DFT results

TiMoN2 (space group P-6m2) (on the lattice of HfMoN2) was studied in MACE-MPA-0 (machine-learned potential) (remark: without LO-TO splitting), where its highest Γ-point phonon frequency equals 365 cm-1.
Within SevenNet-0 (machine-learned potential), Zr2WTaSi4 (space group Pm) is found to have a Voigt–Reuss–Hill shear modulus of 51.69 GPa, a Young's modulus E in the Hill approximation of 140.5 GPa, a Poisson's ratio (Voigt–Reuss–Hill average) of 0.359, an aggregate compressional wave velocity VP of 5.272 km s⁻¹, a vt (polycrystal) of 2.474 km s⁻¹ and a Debye temperature (elastic) of 327.6 K.
V2Te3 (space group P-31c) was studied in r2SCAN, where its magnetic moment equals 0.81 μB/atom.
Within r2SCAN, Ru5Ir (space group R32) (-2% uniaxial strain along [11-20]) is found to have an avg. transverse strain εT of 0.511 %.
Within PBEsol+D3(BJ), ZnSiN2 (space group P-6m2) is found to have a density of states within about 0.2 eV of the Fermi energy of 0.260 states/eV per atom and an average band velocity magnitude at EF of 5.330 10⁵ m/s.
Within PET-MAD-S 1.6 (machine-learned potential), HfTiVN3 (space group P-3m1) (P-3m1 order with 0% unlike pairs) is found to have a volume of 9.9 Å³/atom.
EuZn3 (space group Fm-3m) (on the lattice of EuAu3) was studied in PBEsol, where its average band velocity magnitude at EF equals 2.756 10⁵ m/s and its max. atomic spin moment ms equals 6.486 μ_B.
Within rev-vdW-DF2, NbMoSe2Te2 (space group P-6m2) is found to have a density of states within about 0.2 eV of the Fermi energy of 0.596 states/eV per atom.
Within PBE, Sn5Ge3 (space group P-43m) is found to have a density of states within about 0.2 eV of the Fermi energy of 0.073 states/eV per atom.
Within PET-OMAD-S (machine-learned potential), IrCu2Al6 (space group P2/m) (at 12 GPa) is found to have a volume of 14.9 Å³/atom.
AlNbSe2Te2 (space group P-6m2) was studied in LDA+SOC, where its density of states within about 0.2 eV of the Fermi energy equals 1.084 states/eV per atom.
Within PBE, Ca2NCl (space group P-3m1) is found to have a compression modulus of 55 GPa.